First-principles data

Formula	System	Method	Remark	Result
•N=Si2 center near the Si3N4 interface with polar GaN surfaces	5.5 Å into the amorphous Si3N4 from interface 1, the Ga face, (0001), of GaN against Si3N4, total charge 0, reaction: N• + H2 → N-H + H	r2SCAN+rVV10	one path at one site in one model; the released atom ends up bonded, not free; the start is hardly a minimum; not checked against measurements	ΔE_IS vs. DB⁰ + H2(g) 0.98 eV
a Si dangling bond (backed by three N) near the interface of Si3N4 on the polar faces of Al0.25Ga0.75N	5.1 Å into the amorphous Si3N4 from interface 2, the N face, (000-1), of Al0.25Ga0.75N against Si3N4, total charge 0, reaction: Si• + H2 → Si-H + H	r2SCAN+rVV10	one path at one site in one model; not checked against measurements	ΔE_IS vs. DB⁰ + H2(g) 0.24 eV; ΔE_TS vs. DB⁰ + H2(g) 0.64 eV; relative energy of the final state (zero: separated neutral dangling bond and H2 gas molecule) 0.51 eV; reaction energy from isolated reactants to isolated products 0.61 eV
C dangling bond back-bonded to three Si atoms near the SiO2/4H-SiC(11-20) interface	0.8 Å into the 4H-SiC from interface 2, total charge 0, reaction: C• + H2 → C-H + H	r²SCAN	one path at one site in one model; the same calculation in HSE06 missed its lab check	ΔE_IS vs. DB⁰ + H2(g) 0.05 eV; ΔE_TS vs. DB⁰ + H2(g) 0.95 eV; relative energy of the final state (zero: separated neutral dangling bond and H2 gas molecule) 0.37 eV; reaction energy from isolated reactants to isolated products 0.41 eV
a Ge dangling bond (backed by three Ge) near the interface of GeO2 on Ge(001)	0.9 Å into the Ge from interface 1, total charge 0, reaction: Ge• + H2 → Ge-H + H	r²SCAN	one path at one site in one model; not checked against measurements	ΔE_IS vs. DB⁰ + H2(g) 0.08 eV; ΔE_TS vs. DB⁰ + H2(g) 1.56 eV; reaction energy from isolated reactants to isolated products 1.62 eV
N DB with three Ga back bonds near the Al2O3/(0001) GaN interface	1.1 Å into the GaN from interface 2, the N face, (000-1), of GaN against Al2O3, total charge 0, reaction: N• + H2 → N-H + H	HSE06	one path at one site in one model; the start was held apart, and is no minimum; the released atom ends up bonded, not free; not checked against measurements	ΔE_IS vs. DB⁰ + H2(g) 0.68 eV
near-interface trivalent silicon (two N back bonds, one O back bond), Si2N2O on Si(001)	3.4 Å into the amorphous Si2N2O from interface 2, total charge 0, reaction: Si• + H2 → Si-H + H	HISS	one path at one site in one model; the released atom ends up bonded, not free; an end point may not be fully relaxed; not checked against measurements	ΔE_IS vs. DB⁰ + H2(g) 0.33 eV; ΔE_TS vs. DB⁰ + H2(g) 1.12 eV; reaction energy from isolated reactants to isolated products 0.72 eV
Ge dangling bond backed by two Si and one Ge near the interface of SiO2 on relaxed Si0.5Ge0.5(001)	1.4 Å into the Si0.5Ge0.5 from interface 1, total charge 0, reaction: Ge• + H2 → Ge-H + H	HSE06	one path at one site in one model; the released atom ends up bonded, not free; an end point may not be fully relaxed; this method missed its lab check	ΔE_IS vs. DB⁰ + H2(g) 0.25 eV; ΔE_TS vs. DB⁰ + H2(g) 1.62 eV; relative energy of the final state (zero: separated neutral dangling bond and H2 gas molecule) 0.67 eV; reaction energy from isolated reactants to isolated products 1.49 eV
near-interface trivalent germanium (two Ge back bonds, one O back bond), HfO2 on Ge(001)	0.4 Å into the Ge from interface 2, the lower (001) face of Ge against HfO2, total charge 0, reaction: Ge• + H2 → Ge-H + H	HSE06	one path at one site in one model; the released atom ends up bonded, not free; the start is hardly a minimum; not checked against measurements	ΔE_IS vs. DB⁰ + H2(g) 0.87 eV
near-interface trivalent germanium (two Ge back bonds, one O back bond), SiO2 on Ge(001)	0.6 Å into the Ge from interface 1, total charge 0, reaction: Ge• + H2 → Ge-H + H	HSE06	one path at one site in one model; the released atom ends up bonded, not free; not checked against measurements	ΔE_IS vs. DB⁰ + H2(g) 0.19 eV; ΔE_TS vs. DB⁰ + H2(g) 1.06 eV; reaction energy from isolated reactants to isolated products 1.40 eV
•Ge≡Si3 dangling-bond center close to the SiO2/relaxed Si0.75Ge0.25(001) interface	0.5 Å into the Si0.75Ge0.25 from interface 2, total charge 0, reaction: Ge• + H2 → Ge-H + H	r2SCAN+rVV10	one path at one site in one model; the same calculation in HSE06 missed its lab check	ΔE_IS vs. DB⁰ + H2(g) -0.10 eV; reaction energy from isolated reactants to isolated products 1.47 eV
undercoordinated Si atom with three O neighbours near the interface in model 3 of SiO2 on Si(001)	3.6 Å into the amorphous SiO2 from interface 2, total charge 0, reaction: Si• + H2 → Si-H + H	HSE06	one path at one site in one model; this method missed its lab check	ΔE_IS vs. DB⁰ + H2(g) 0.02 eV; ΔE_TS vs. DB⁰ + H2(g) 0.48 eV; relative energy of the final state (zero: separated neutral dangling bond and H2 gas molecule) 0.32 eV; reaction energy from isolated reactants to isolated products 0.30 eV
•Ga≡N3 defect near the HfO2/GaN(0001) interface	0.7 Å into the GaN from interface 1, the Ga face, (0001), of GaN against HfO2, total charge 0, reaction: Ga• + H2 → Ga-H + H	HISS	one path at one site in one model; the released atom ends up bonded, not free; not checked against measurements	ΔE_IS vs. DB⁰ + H2(g) 0.27 eV; reaction energy from isolated reactants to isolated products 0.94 eV